DFT results

Task: estimate the r²SCAN+U shifted to the HSE06 gap result for Na2CrF4 (P21/c).
Answer: direct optical absorption onset E<sub>onset</sub> at 1 μm⁻¹ 3.96 eV, calculated E<sub>onset</sub> − E<sub>g</sub> 0.30 eV, direct optical absorption onset E<sub>onset</sub> at 10 μm⁻¹ 8.91 eV, linear absorption coefficient (direct transitions, 589 nm) 0.00 per μm and ideal solar conversion efficiency of a 0.5 micron thick PV cell without phonon-assisted absorption 0.0 %

Task: estimate the DFT (r2SCAN) result for ZnRhDy (Pnma, orthorhombic).
Answer: Dy 5d orbital occupancy per atom 2.2, E<sub>F</sub>-referenced center of mass of the occupied Dy 5d partial DOS -2.54 eV, Rh 4d orbital occupancy per atom 8.6, E<sub>F</sub>-referenced center of mass of the occupied Rh 4d partial DOS -2.41 eV, Zn 3d orbital occupancy per atom 9.9 and E<sub>F</sub>-referenced center of mass of the occupied Zn 3d partial DOS -7.28 eV

Task: estimate the DFT (r2SCAN) result for PbNaCsO<sub>3</sub> (Cmcm, orthorhombic).
Answer: energy above hull (E<sub>hull</sub>) 38 meV atom⁻¹, energy of cohesion 3.57 eV per atom, mass density 6.19 g cm⁻³ and E<sub>form</sub> (SOC) -1.351 eV per atom

Task: estimate the r²SCAN+rVV10 result for C<sub>6</sub>H<sub>2</sub>N<sub>3</sub>Cl<sub>3</sub> (P2<sub>1</sub>, monoclinic).
Answer: mean C Bader volume 9.3 Å3, mean H Bader volume 5.8 Å3, mean N Bader volume 14.0 Å3 and mean Cl Bader volume 28.2 Å3